{"formula": "(Li, Ta)-codoped w-GaN with Li on 8.33% and Ta on 8.33% of cation sites", "case": "stress-free, one quasi-random Ga40Li4Ta4N48 cell, single domain", "xc": "HSE06 hybrid DFT", "remark": "not checked against measurements", "piezoelectric tensor component e33 [C/m2]": 0.77, "piezoelectric tensor component e31 [C/m2]": -0.41, "piezoelectric tensor component e15 [C/m2]": -0.21, "e31,f [C/m2]": -0.65}
{"formula": "CoBr(CO) → Co(CO) + Br (gas phase)", "xc": "CCSD(T)//ωB97X-D3(BJ)", "remark": "not checked against measurements", "dissociation energy at 0 K [eV]": 4.07}
{"formula": "hydroxylated monoclinic HfO2(-111), with 2.3 terminal OH and 2.3 bridging OH per nm²", "case": "C atom (bonded to N and 3 C; one of 2 alike) of intact adsorbed SiH2(NHtBu)2, coverage 0.76 per nm²", "xc": "r²SCAN+rVV10", "d(C–N) [angstrom]": 1.50, "length of the shortest carbon–carbon bond [angstrom]": 1.52, "longest C-C bond distance [angstrom]": 1.54, "height h above the top non-H atom of the adsorbate-free slab [angstrom]": 1.8}
{"formula": "Si(100)-(2×1), with one H on each dimer atom", "case": "reaction Si-H* + Si2Cl6 → Si-Cl* + SiH(SiCl3)Cl2 (ligand's swap with surface hydrogen; SiCl3 = trichlorosilyl), 1.18 nm² cell", "xc": "r²SCAN+rVV10", "remark": "its k-points omit Γ, so the gap may be too wide", "E_HOMO − E_vac of the slab before the reaction step [eV]": -5.26, "pre-reaction slab LUMO (vs. vacuum) [eV]": -3.56, "slab HOMO energy vs. vacuum after reaction (any gas-phase product removed) [eV]": -5.46}
{"formula": "Nb", "sg": "Im-3m", "xc": "r2SCAN meta-GGA", "remark": "not checked against measurements", "bulk ballistic conductance per unit area along [10-1] at 300 K [×10¹⁵ S/m²]": 1.85}
{"formula": "elementary step CH2CHCC* + * → CHCHCC* + H* on Al3Ta(110) with Al termination", "xc": "harmonic transition-state theory on optB88-vdW//rev-vdW-DF2", "remark": "the same calculation in rev-vdW-DF2 missed its lab check on barriers", "log10(k_1/s⁻¹), forward step, T = 200 °C": 3.1, "log10(k_1/s⁻¹), forward step, T = 300 °C": 4.9, "log10(k_1/s⁻¹), forward step, T = 400 °C": 6.2, "log10 of the reverse reaction rate per site in s⁻¹ at unit coverages and 300 °C": 7.4}
{"formula": "periodic (110) heterostructure of alternating B1-phase SrO and BaO layers", "case": "3 and 1 cation planes in turn, stress-free, space group Pmmm, pseudocubic axes a ≤ b, single domain at 0 K and fixed strain", "xc": "DFT-LDA", "remark": "not checked against measurements", "directionally averaged static relative permittivity ε_r": 39.0, "static k value (out of plane)": 28.3, "static ε_r (E ∥ a)": 43.1, "static dielectric constant along b": 43.1, "static relative permittivity along the c axis": 30.9}
{"formula": "CH3C(CH3)OH adsorbed on Ir(111)", "xc": "rev-vdW-DF2", "q_ads (Bader) [e]": -0.04, "change in work function due to adsorption of one adsorbate per 1.03 nm² [eV]": -0.86, "highest adsorbate normal-mode frequency (harmonic approximation) [cm⁻¹]": 3507}
{"formula": "gas-phase dissociation WOCl4(NHMe2) → WOCl4 + HNMe2", "xc": "PBE0-D3(BJ)//ωB97X-D3(BJ)", "remark": "not checked against measurements", "dissociation energy at 0 K [eV]": 1.02}
{"formula": "(111)-oriented Cu2O with a clean surface", "case": "reaction Cu* + HCOOH(g) → Cu(HCOO)* + H* (on O) at a top Cu atom (originally bonded to 1 O), 1.24 nm² cell", "xc": "RPBE//r²SCAN+rVV10", "remark": "not checked against measurements", "reaction energy for uptake of the ligand [eV]": -0.81}
{"formula": "gas-phase reaction Si(CH3)3(NHSi(CH3)3) + SiH3OH → Si(CH3)3(OSiH3) + Si(CH3)3(NH2)", "case": "second reactant: a molecular model of a lone silanol, in its smallest model; surface modeled: silica", "xc": "r²SCAN-D4//ωB97X-D3(BJ)", "remark": "not checked against measurements", "ΔH‡(298 K) relative to separated reactants on the singlet surface [kJ mol⁻¹]": 69.9}
{"formula": "interstitial O in amorphous In-Ga-Zn-O with an In:Ga:Zn atomic ratio of 10:1:1", "case": "at a site where it rests at charge 0 as a peroxide ion, with O bonded to In at 2.09 Å, In at 2.24 Å, and O bonded to Zn at 2.06 Å, In at 2.14 Å", "xc": "HSE06 (relaxed in HSE06)", "remark": "a learned potential made the glass; not checked against measurements, and a related check on crystals missed; one site in one model", "(0/-2) level relative to the valence band maximum [eV]": 1.39}
{"formula": "amorphous phase of In-Ga-Zn-O with 1:3:6 cation stoichiometry", "case": "In atom (with a share of the trapped electrons; neighbours O at 2.17, 2.17, 2.18 and 2.35 Å; nearest metal Zn at 2.91 Å; 5.68 Å from the defect) at interstitial H (charge -1; as a hydroxyl; nearest metals Ga at 2.3 Å, Zn at 2.4 Å, Zn at 2.7 Å, Zn at 2.8 Å and In at 3.0 Å)", "xc": "r2SCAN meta-GGA", "remark": "not checked against measurements; a learned potential made the glass; metals trap two of the electrons, and in HSE06 such forms are almost never as stable as charge +1; without the cell's charged background, about 0.2 eV higher per unit of positive charge; with the core hole its sign may differ", "initial-state indium 1s core-electron binding energy minus its mean value in the film without defects [eV]": 0.08, "ΔE_B(In 1s, initial state) with respect to the same site in the defect-free cell [eV]": -0.37}
{"formula": "amorphous In2O3", "case": "O atom (neighbours In at 2.11 Å (which has 5 O), In at 2.22 Å (6 O), In at 2.23 Å (6 O), In at 2.26 Å (6 O)), defect-free, quenched sample 1", "xc": "HSE06 ΔSCF on r²SCAN geometries", "remark": "not checked against measurements; a learned potential made the glass", "E_B(O 1s) − ⟨E_B(O 1s, defect-free film)⟩ [eV]": -0.07}
{"formula": "amorphous SiBCN with 8% H (modelled as Si28B24N54C8H10)", "case": "one Kr atom, at one cell's bottleneck, in a ring of 3 Si, 4 B, 1 C and 6 N atoms, centred 1.44 Å from the nearest atom of the undisturbed glass, closest contact Kr to H 2.46 Å", "xc": "r²SCAN on r²SCAN+rVV10 geometries", "remark": "not checked against measurements; the glass is a bond-switching model; bonds of the glass change", "gas permeation barrier, taken as the maximum insertion energy along the easiest path through the glass with respect to the free gas [eV]": 3.69, "diffusion energy barrier ΔE_diff (top of the easiest pathway through the glass, with the lowest-energy site as zero) [eV]": 3.82}
{"formula": "amorphous In-Zn oxide (In:Zn = 1:2)", "case": "Zn atom (bonded to 4 O; 3.80 Å from the defect) at interstitial H (charge -1; as H on metal; nearest metals Zn at 1.7 Å, Zn at 1.8 Å, In at 2.1 Å, Zn at 3.1 Å and Zn at 3.7 Å)", "xc": "LAK on r²SCAN geometries", "remark": "such values missed their lab check; a learned potential made the glass; usually not the lowest form at this charge; the sign means little, as η is near 1", "C_Q (e²qQ/h) of ⁶⁷Zn [MHz]": 17.3}
{"formula": "InAs", "sg": "#216", "case": "slip by 1/2[1-10] on the (111) plane, in the shuffle set, under 2% compressive biaxial strain in the plane", "xc": "PBEsol on r²SCAN geometries", "remark": "not checked against measurements", "unstable SFE with both in-plane and out-of-plane relaxation [mJ/m²]": 602}
{"formula": "TiO2 in the anatase structure with Ti-site substitution of 1 Sn per 8 f.u.", "case": "(001) film at -2% biaxial strain, space group P-42m, the ideal anatase cell's axes a ≤ b", "xc": "DFT (PBEsol)", "remark": "the same calculation in r2SCAN+rVV10 missed its lab check; r2SCAN+rVV10 missed a lab check of how strain shifts anatase's soft mode", "polar soft-mode frequency ω_SM along a [cm⁻¹]": 255, "soft-mode frequency ω_s in the b direction [cm⁻¹]": 255, "soft-mode wavenumber along c [cm⁻¹]": 291, "proportion of the ionic dielectric response along a arising from the soft phonon": 0.50, "relative weight of the soft mode in the phonon part of the permittivity (E ∥ b)": 0.50, "soft-mode fraction of the ionic dielectric constant along c": 0.35}
{"formula": "bcc Mo(110) / 7 atomic planes of N-terminated rock-salt TiN(111) / fcc Cu(111) junction", "case": "listed from the bottom up, matched at 10:9:12 surface cells, strained by up to 1.9%, each crystal's close-packed rows turned from the last one's by 0° then 29°", "xc": "r2SCAN meta-GGA", "remark": "this method missed its lab check; an idealized interface", "interfacial work of adhesion between TiN and the underlying Mo [J/m²]": 4.87, "W_ad between the TiN and the upper Cu [J/m²]": 2.06}
{"formula": "the gas-phase addition WOCl4 + NH3 → W(NH2)(OH)Cl4", "xc": "r²SCAN-D4//ωB97X-D3(BJ)", "remark": "not checked against measurements", "ΔH‡(298 K) relative to separated reactants on the singlet surface [kJ mol⁻¹]": 107.1}
{"formula": "gas-phase reaction Ga(NH2)3 → Ga(NH2)2 + NH2", "xc": "a collision-limit estimate on ωB97M-V//PBE0-D3(BJ)", "remark": "not checked against measurements", "log10(k∞,max/s⁻¹) at 200 °C": -22.4, "log10(k∞,max/s⁻¹) at 300 °C": -15.3, "log10(k∞,max/s⁻¹) at 400 °C": -10.3}
{"formula": "gas-phase reaction Sn(NHMe)4 → SnH(NHMe)3 + HN=CH2", "xc": "ωB97M(2)//PBE0-D3(BJ)", "remark": "not checked against measurements", "ΔH^‡(298 K), single step [kJ mol⁻¹]": 234.9}
{"formula": "polar orthorhombic (Pca21) HfO2 with La on 6.25% of the cation sites and Ta on 6.25% of the cation sites", "case": "(001) film at 0% biaxial strain, one quasi-random Hf28La2Ta2O64 cell", "xc": "r2SCAN meta-GGA", "remark": "not checked against measurements", "a-axis length [angstrom]": 5.274, "lattice constant b [angstrom]": 5.070, "lattice parameter c [angstrom]": 5.096}
{"formula": "the gas-phase dissociative ionization e⁻ + CFI3 → CFI2 + I⁺ + 2 e⁻", "xc": "B2GP-PLYP-D3(BJ)//ωB97X-D3(BJ)", "remark": "this method's mean absolute error is over its lab check's limit", "thermochemical reaction threshold ΔE(0 K) [eV]": 12.10}